Hf2Zr3Se7Te3 (Cm, No. 8), nanosheet, 1-layer by r2SCAN+D3(BJ) → calculated band gap 0.19 eV
NbRu2Al(110) slab (P4/mmm, No. 123), thickness t = 4.4 Å by DFT-r2SCAN → calculated band gap 0.00 eV
pyrite-type SiN2(001) slab, thickness t = 6.7 Å by DFT-PBEsol → calculated band gap 3.11 eV
Be3HgS4 (P-43m) by DFT (LDA) → calculated band gap 2.32 eV
InGaAl4SbAs5 (Cm, No. 8) by DFT-HSE06 → calculated band gap 1.25 eV
Al5GaP5As (P1, No. 1) by GW (G0W0 from r2SCAN) → calculated band gap 2.40 eV
YNbSi(100) slab (I4/mmm, No. 139), thickness t = 7.9 Å by DFT (LDA) → calculated band gap 0.00 eV
A15 Ti3Ir (Pm-3n, No. 223) by vdW-DF3-opt2 → calculated band gap 0.00 eV [experiment: band gap 0 eV (A15, a metal, no gap)]
Sn3PtS8 (R-3m, No. 166), nanosheet, 1-layer by HSE06+D3 → calculated band gap 2.46 eV
Pd5Te(010) slab (Cmmm, No. 65), thickness t = 11.5 Å by DFT-HSE06 → calculated band gap 0.00 eV [experiment: bulk Pd5Te (phase not stated): band gap 0 eV (a metal, no gap)]
LaCoAl(100) slab (Pbcm, No. 57), thickness t = 11.1 Å by DFT-HSE06 → calculated band gap 0.00 eV
MgPbSnSe3(11-20) slab (P3m1, No. 156), thickness t = 4.1 Å by HSEsol → calculated band gap 2.50 eV